Relaxed structures from a DFT study of Ru(dmbd)(CO)3 adsorbed on Al-terminated RuAl(100) precovered with 4.3 C2H5 per nm²

They can include metastable forms and reference structures, such as a clean host or a free molecule. Learned potentials proposed many of the starting structures, and made any amorphous part.

A slab (Al72C23H45O3Ru55), relaxed in rev-vdW-DF2 with the first 72 atoms held:
198
Lattice="12.6974 0 0 0 12.6974 0 0 0 32.5" pbc="T T F"
Al 0 0 6
Al 4.233 0 6
Al 8.465 0 6
Al 2.116 2.116 6
Al 6.349 2.116 6
Al 10.581 2.116 6
Al 0 4.233 6
Al 4.233 4.233 6
Al 8.465 4.233 6
Al 2.116 6.349 6
Al 6.349 6.349 6
Al 10.581 6.349 6
Al 0 8.465 6
Al 4.233 8.465 6
Al 8.465 8.465 6
Al 2.116 10.581 6
Al 6.349 10.581 6
Al 10.581 10.581 6
Ru 2.116 0 7.496
Ru 6.349 0 7.496
Ru 10.581 0 7.496
Ru 0 2.116 7.496
Ru 4.233 2.116 7.496
Ru 8.465 2.116 7.496
Ru 2.116 4.233 7.496
Ru 6.349 4.233 7.496
Ru 10.581 4.233 7.496
Ru 0 6.349 7.496
Ru 4.233 6.349 7.496
Ru 8.465 6.349 7.496
Ru 2.116 8.465 7.496
Ru 6.349 8.465 7.496
Ru 10.581 8.465 7.496
Ru 0 10.581 7.496
Ru 4.233 10.581 7.496
Ru 8.465 10.581 7.496
Al 0 0 8.993
Al 4.233 0 8.993
Al 8.465 0 8.993
Al 2.116 2.116 8.993
Al 6.349 2.116 8.993
Al 10.581 2.116 8.993
Al 0 4.233 8.993
Al 4.233 4.233 8.993
Al 8.465 4.233 8.993
Al 2.116 6.349 8.993
Al 6.349 6.349 8.993
Al 10.581 6.349 8.993
Al 0 8.465 8.993
Al 4.233 8.465 8.993
Al 8.465 8.465 8.993
Al 2.116 10.581 8.993
Al 6.349 10.581 8.993
Al 10.581 10.581 8.993
Ru 2.116 0 10.489
Ru 6.349 0 10.489
Ru 10.581 0 10.489
Ru 0 2.116 10.489
Ru 4.233 2.116 10.489
Ru 8.465 2.116 10.489
Ru 2.116 4.233 10.489
Ru 6.349 4.233 10.489
Ru 10.581 4.233 10.489
Ru 0 6.349 10.489
Ru 4.233 6.349 10.489
Ru 8.465 6.349 10.489
Ru 2.116 8.465 10.489
Ru 6.349 8.465 10.489
Ru 10.581 8.465 10.489
Ru 0 10.581 10.489
Ru 4.233 10.581 10.489
Ru 8.465 10.581 10.489
Al 6.356 10.592 11.948
Al 4.245 0.001 11.968
Al 8.465 0.012 12.005
Al 12.675 0.007 11.967
Al 2.116 2.148 11.96
Al 6.361 2.113 11.965
Al 10.571 2.111 11.976
Al 4.218 4.233 12.001
Al 8.467 4.221 11.999
Al 12.692 4.232 11.996
Al 6.339 6.338 11.953
Al 10.59 6.332 11.964
Al 2.119 6.361 11.986
Al 4.228 8.448 11.976
Al 0.013 8.465 11.971
Al 8.47 8.467 11.976
Al 2.111 10.563 11.961
Al 10.584 10.583 11.958
Ru 2.11 12.695 13.424
Ru 6.348 0.006 13.508
Ru 4.226 2.112 13.519
Ru 12.682 2.124 13.507
Ru 6.344 4.222 13.486
Ru 10.56 4.202 13.538
Ru 0.034 6.334 13.508
Ru 8.467 6.348 13.499
Ru 4.198 6.353 13.529
Ru 2.167 8.482 13.548
Ru 6.354 8.464 13.454
Ru 10.561 8.462 13.492
Ru 0.024 10.605 13.506
Ru 4.221 10.556 13.472
Ru 8.469 10.579 13.51
Ru 10.576 12.694 13.523
Ru 8.483 2.117 13.575
Ru 2.11 4.283 13.556
Al 2.095 2.127 14.735
Al 6.332 6.343 14.714
Al 10.603 6.342 14.745
Al 0.005 8.47 14.741
Al 6.329 10.584 14.725
Al 6.345 2.117 14.774
Al 10.6 10.579 14.76
Al 0.06 0.005 14.911
Al 10.596 2.075 14.89
Al 2.128 10.609 14.921
Al 4.216 12.657 14.868
Al 4.232 4.231 15.042
Al 12.671 4.245 15.031
Al 8.448 8.461 15.02
Al 8.442 4.25 15.08
Al 2.117 6.395 15.068
Al 4.275 8.478 15.07
Al 8.444 12.672 15.055
C 2.364 11.868 16.553
O 3.516 12.458 16.622
H 5.999 8.644 16.807
O 10.969 1.437 16.893
H 10.59 5.709 16.892
H 6.194 2.772 17.004
C 12.315 4.359 17.022
H 0.371 8.138 16.986
C 4.936 8.409 16.991
C 8.496 8.574 17.034
C 11.925 0.741 17.135
C 4.427 4.084 17.052
C 8.187 4.602 17.063
C 2.062 6.71 17.064
H 10.225 9.915 17.13
H 6.596 11.093 17.06
C 8.31 12.488 17.066
H 7.1 4.773 17.184
H 8.628 5.597 17.249
H 1.95 8.895 17.221
H 4.661 1.919 17.296
H 11.768 3.452 17.307
H 4.963 7.342 17.29
H 4.917 4.999 17.434
H 12.104 6.499 17.404
H 3.094 6.721 17.442
H 7.741 9.306 17.363
H 9.108 11.797 17.394
H 6.169 0.058 17.472
H 8.556 0.757 17.535
C 5.203 2.853 17.513
H 3.424 4.081 17.514
C 11.526 5.574 17.486
H 8.178 7.612 17.474
C 1.367 7.997 17.482
H 10.62 8.227 17.473
H 0.57 4.326 17.574
H 1.584 5.853 17.557
C 9.837 8.988 17.616
C 6.963 12.001 17.595
H 1.544 2.697 17.725
Ru 0.745 12.577 17.811
H 4.344 10.321 17.885
H 8.182 2.648 18.059
H 9.749 3.455 18.093
C 8.665 3.633 18.149
H 2.886 1.528 18.172
C 1.824 1.766 18.221
C 4.478 9.267 18.175
C 12.63 10.916 18.29
H 11.159 5.505 18.528
H 5.452 2.851 18.59
H 1.136 8.048 18.56
H 3.526 8.918 18.597
H 9.795 9.224 18.692
H 6.985 11.71 18.66
O 12.233 10.011 18.894
H 3.265 12.503 18.94
H 5.217 9.248 18.996
H 8.447 4.006 19.166
H 12.44 3.117 19.294
C 2.34 12.04 19.286
C 1.06 1.413 19.387
H 2.446 10.999 19.599
C 1.328 0.118 19.944
C 0.03 2.324 19.993
H 11.822 1.792 20.312
H 0.464 2.808 20.885
C 0.583 12.283 21.136
H 12.217 12.555 21.136
H 0.662 11.19 21.188
H 1.033 12.692 22.056
